{"compound": "alpha-quartz silica", "system": "nitrogen substituting for oxygen complexed with carbon substituting for oxygen, lowest-energy configuration for each charge state", "method": "DD-r²SCAN", "remark": "the supercell may bias an open shell's anisotropy; depends on the cell's size; not checked against measurements", "slope of the formation energy with tensile biaxial strain in the (001) plane (charge 0) [meV/%]": 88, "slope of the formation energy with tensile strain under uniaxial stress along [100] (charge 0, minimum over orientations) [meV/%]": -39, "slope of the formation energy with tensile strain under uniaxial stress along [100] (charge 0, maximum over orientations) [meV/%]": 118}
{"compound": "GaN (gallium nitride)", "system": "interstitial fluorine atom complexed with manganese substituting for gallium, charge +2, spin 1/2, about Cs symmetry, nucleus: Ga with 4 N at 1.93 to 2.00 Å, 3.21 Å from the atom with the most spin, mean of 2 alike", "method": "DFT-HSE06", "remark": "may be spin-contaminated; the isotropic part lacks core polarization", "principal ⁶⁹Ga hyperfine value (smallest in size) [MHz]": 34.0, "principal ⁶⁹Ga hyperfine value (middle in size) [MHz]": 34.6, "principal ⁶⁹Ga hyperfine value (largest in size) [MHz]": 39.6}
{"compound": "beta-gallium(III) oxide", "space_group": "C2/m", "system": "tin substituting for gallium complexed with lithium substituting for gallium, S = 1/2 center of charge 0 and roughly C1 symmetry, on one Ga site coordinated by 6 O at 2.00 Å on average and another by 6 O at 2.00 Å on average", "method": "PBEsol on HSE06 geometries", "net spin on all the Ga atoms [electrons]": -0.01, "net spin on all the Li atoms [electrons]": 0.00, "net spin on all the O atoms [electrons]": 1.01, "net spin on all the Sn atoms [electrons]": 0.00}
{"compound": "Ga_Cd-doped wurtzite CdSe (P63mc, 6.25% of Cd sites, 1.1×10²¹ cm⁻³)", "system": "neutral dopant superlattice, r2SCAN+rVV10 cell parameters of the undoped host", "method": "DFT-r2SCAN", "remark": "not checked against measurements", "mean linear lattice strain if the cell were freed [%]": -0.081, "lattice strain along c if the cell were freed [%]": -0.189, "lattice strain perpendicular to c if the cell were freed [%]": -0.028, "linear lattice strain per dopant density [Å³]": -0.74, "calculated change in the band gap from the dopants' lattice strain alone [eV]": 0.009}
{"compound": "β-Si3N4(0001) terminated with 6.0 NH2 and 6.0 NH groups per nm²", "system": "reaction N-H* + PO(OMe)3 → N-PO(OMe)2* + MeOH (first ligand exchange), in-plane supercell area of 1.50 nm²", "method": "rev-vdW-DF2//r²SCAN+rVV10", "remark": "not checked against measurements", "adsorption energy before reaction (negative if bound) [eV]": -0.59, "reaction energy (from the separated reactants to the separated products) [eV]": -0.24, "reaction energy (from the separated reactants to the separated products, at the best site found) [eV]": -0.37, "reaction energy (from the separated reactants to the adsorbed products, before desorption) [eV]": -0.60, "desorption energy of the gaseous product [eV]": 0.36}
{"compound": "MgO", "space_group": "Fm-3m", "system": "Ti on Mg's site, charge +1, 1 unpaired electron", "method": "DFT-r2SCAN", "displacement of Ti from the lattice site [Å]": 0.00}
{"compound": "BH2 on ruthenium(0001) with a Me-amd precoverage of 3.1 per nm²", "system": "1.59 nm² cell, Me-amd: N,N'-dimethylacetamidinate", "method": "RPBE//rev-vdW-DF2", "remark": "the same calculation in rev-vdW-DF2 missed its lab check on clean surfaces", "formation energy (against BH3(g) and H2(g)) [eV]": -1.36}
{"compound": "amorphous In-Zn oxide (In:Zn = 1:5)", "system": "H atom (neighbours Zn at 1.63 Å (which has 3 O), In at 1.88 Å (5 O), Zn at 2.19 Å (4 O); nearest O at 2.56 and 2.62 Å) at interstitial H (charge -1; as H on metal; nearest metals Zn at 1.6 Å, In at 1.9 Å, Zn at 2.2 Å, Zn at 3.1 Å and In at 3.2 Å)", "method": "DFT-r2SCAN", "remark": "such values missed their lab check, which had only other elements; a learned potential made the glass; usually not the lowest form at this charge; includes a lasting rearrangement of the glass", "quadrupole coupling C_Q of ²H [MHz]": 0.077, "field-gradient asymmetry η": 0.30}
{"compound": "hydrogen transfer to the surface (SiH2Cl2* → SiHCl2* + H*) on Si-terminated C54-TiSi2(111) with an initial F adatom density of 15.4 nm⁻²", "system": "in-plane cell area 1.36 nm²", "method": "harmonic transition-state theory on optB88-vdW//rev-vdW-DF2", "remark": "the same calculation in rev-vdW-DF2 missed its lab check on clean surfaces' barriers; the layer has a lower arrangement that the search missed; the surface itself rearranges; counts from the reactant's rearranged layer; may include a further rebuilding of the surface; may be too fast, as any rise to the separated fragments isn't counted", "log10 of the reaction probability per collision from the gas (300 °C, if the layer doesn't block it)": -12.5}
{"compound": "a shorted capacitor of polar (Pca21) ZrO2 (111) between Ru(0001) electrodes", "system": "6 cation planes thick, hcp Ru strained to fit the film, abrupt single-domain model, polarization counted from cubic fluorite, with 1/2 O added and 1/2 H added for each outermost cation at its top interface, polarized toward the top interface", "method": "r²SCAN+rVV10", "remark": "not checked against measurements", "out-of-plane zero-field polarization of the structure in the film's middle (counted from cubic fluorite) [μC/cm²]": 40.3, "electric displacement field in the film's middle [μC/cm²]": 42.3, "out-of-plane strain in the film's middle (relative to the bulk at the same in-plane lattice) [%]": -0.2, "mean out-of-plane polar cation-anion offset in the bulk [Å]": 0.17}
{"compound": "bixbyite scandia", "system": "nitrogen substituting for oxygen, total magnetic moment 1 μB for q = +4 and 2 μB for q = +3, metastable configuration at q = +4", "method": "DD-r²SCAN", "remark": "may be a broken-symmetry spin state; one charge is never the lowest (negative U); an unsure charge correction; the carrier changes its orbital on the way; from an extrapolated curve; such barriers missed their lab check, and real ones can be far lower", "classical capture barrier from the configuration-coordinate curves (hole capture at charge +3) [eV]": 0.11}
{"compound": "CH3CH2CH2C(a) → CH3CH2CHC(a) + H(a) on the Al-terminated (10-11) face of Ni2Al3", "method": "RPBE//rev-vdW-DF2", "activation barrier from the adsorbed reactant [eV]": 1.20}
{"compound": "m-phase HfO2(010) film between TiN(001) contacts", "system": "O atom (bonded to 2 Hf at 2.00 to 2.09 Å and 1 Ti at 2.02 Å; 2.7 Å from the defect's centre; 2.0 Å into the monoclinic HfO2(010) from the electrode's outer plane) at an O vacancy (2.2 Å into the monoclinic HfO2(010) from the electrode's outer plane) in a stack", "method": "PBEsol ΔSCF on r²SCAN geometries", "remark": "atoms' shifts narrowly missed their lab check; one small model of the interface; the stack has a lower, rebuilt form; the shift's zero is unsure by a few tenths of an eV", "core-level O 1s binding-energy shift (relative to the mean line 3 to 5.5 Å from the metal in the monoclinic HfO2(010) without the defect) [eV]": -0.58, "initial-state part of the O 1s shift (relative to the mean line 3 to 5.5 Å from the metal in the monoclinic HfO2(010) without the defect) [eV]": -0.25, "final-state (screening) part of the O 1s shift (relative to the mean line 3 to 5.5 Å from the metal in the monoclinic HfO2(010) without the defect) [eV]": -0.33}
{"compound": "4H-silicon carbide", "space_group": "P63mc", "system": "magnesium substituting for silicon complexed with boron substituting for silicon, 4H polytype, charge +1, spin 1, on the quasi-cubic site of Si and the quasi-cubic site of Si, about C1 symmetry, nucleus: Si with 4 C at 1.87 to 1.90 Å, 1.87 Å from the atom with the most spin", "method": "PBEsol on HSE06 geometries", "remark": "the isotropic part lacks core polarization", "isotropic ²⁹Si hyperfine coupling a [MHz]": 6.66, "axial ²⁹Si hyperfine coupling b (A∥ = a + 2b) [MHz]": -0.59}
{"compound": "monoclinic ZrO2", "space_group": "P21/c", "system": "La on Zr's site", "method": "DD-RSH-CAM", "remark": "less sure for a partly filled d or f shell; this method missed its lab check", "transition level above valence band (+1/-1) [eV]": 1.73}
{"compound": "Cu (copper)", "space_group": "Fm-3m", "system": "ordered alloy formed by replacing 1 out of every 16 Cu atoms with Ru, Cu15Ru cell with Im-3m symmetry, no net charge", "method": "DFT-r2SCAN", "remark": "good to about 1 Å³", "volume change per Ru atom (from the pure host) [Å³]": 3.0}